We ran r2SCAN+rVV10 on a 6-layer stack of MoS2 in AbA BcB CaC BcB CaC BcB stacking (sites lettered from the bottom, anions in capitals) (remark: not checked against measurements) and found that its difference in mean electrostatic potential at the atomic sites (layer 5 minus layer 4, counted from the bottom) is -54.4 mV, its interlayer charge transfer (electrons moving from layer 4 up to layer 5) is 1.80 ×10¹² cm⁻², its difference in mean electrostatic potential at the atomic sites (layer 6 minus layer 5, counted from the bottom) is 45.1 mV and its interlayer charge transfer (electrons moving from layer 5 up to layer 6) is -1.67 ×10¹² cm⁻².